compound, case, method, remark, "ΔE_rem (minimum over sites found, any ligands supplied by the surface) [eV]"
Ge(111)-H surface (one H on each top Ge atom) at an adsorbed HCl coverage of 2.4 per nm², "removal of one surface atom as GeCl2(g), periodic surface cell, 1.25 nm² in area", r2SCAN+rVV10, "not checked against measurements; a rebuilt layer, which a real surface needn't reach; an upper bound", 3.16
"HBr-adsorbed β-Si3N4(10-10) (4.5 molecules/nm², initially bare)", "removal of one surface atom as NH3(g), periodic surface cell, 1.32 nm² in area", HSE06//r2SCAN+rVV10, "not checked against measurements; a rebuilt layer, which a real surface needn't reach; an upper bound", 6.74
"GaN(0001) with 75% of the surface Ga atoms terminated by NH2 and 25% by NH3, after adsorption of 1.9 HF/nm²", "removal of one surface atom as NH3(g), periodic surface cell, 1.05 nm² in area", rev-vdW-DF2//r2SCAN+rVV10, not checked against measurements; an upper bound; the polar slab has an unscreened field, 0.29
"F-covered Si(111) at 19.5 F atoms/nm², starting from the clean (2×2) reconstruction with adatoms and rest atoms", "removal of one surface atom as SiF2(g), periodic surface cell, 1.53 nm² in area", rev-vdW-DF2//r2SCAN+rVV10, "not checked against measurements; a rebuilt layer, which a real surface needn't reach; an upper bound", 1.83
"initially bare tetragonal SrTiO3(001), SrO-ended, after replacing 5.0 O per nm² by 2 Br each", "removal of one surface atom as SrBr2(g), 1.21 nm² cell", rev-vdW-DF2//r2SCAN+rVV10, "not checked against measurements; a rebuilt layer, which a real surface needn't reach; an upper bound", 3.10
"F adsorbed on clean W(100), coverage 7.5 nm⁻²", "removal of one surface atom as WF6(g), periodic surface cell, 0.80 nm² in area", rev-vdW-DF2//r2SCAN+rVV10, not checked against measurements; an upper bound; r2SCAN+rVV10's magnetism here may be an artefact, 8.31
clean GaAs(110) surface after uptake of 8.9 H atoms/nm², "removal of one surface atom as GaH3(g), periodic surface cell, 1.35 nm² in area", r2SCAN+rVV10, not checked against measurements; an upper bound, 5.06
"Br adsorbed on clean Al(100), coverage 9.4 nm⁻²", "removal of one surface atom as AlBr3(g), periodic surface cell, 1.27 nm² in area", rev-vdW-DF2//r2SCAN+rVV10, "not checked against measurements; a rebuilt layer, which a real surface needn't reach; an upper bound", 1.02
clean ZrN(100) surface after uptake of 2.4 I atoms/nm², "removal of one surface atom as Zr(g), periodic surface cell, 0.84 nm² in area", r2SCAN+rVV10, not checked against measurements; an upper bound, 9.04
initially bare 4H-SiC(11-20) after adsorption of 11.2 Cl per nm², "removal of one surface atom as CCl4(g), periodic surface cell, 1.07 nm² in area", RPBE//r2SCAN+rVV10, "not checked against measurements; a rebuilt layer, which a real surface needn't reach; an upper bound", 6.50
"F-substituted α-Al2O3(0001) (initially bare, 7.3 O replaced per nm², 2 F per replaced O)", "removal of one surface atom as AlF3(g), periodic surface cell, 1.37 nm² in area", RPBE//r2SCAN+rVV10, "not checked against measurements; a rebuilt layer, which a real surface needn't reach; an upper bound", 1.42
"initially bare Rh(100), after adsorbing 13.9 I per nm²", "removal of one surface atom as RhI4(g), 1.15 nm² cell", RPBE//r2SCAN+rVV10, "not checked against measurements; a rebuilt layer, which a real surface needn't reach; an upper bound; r2SCAN+rVV10's magnetism here may be an artefact", -0.79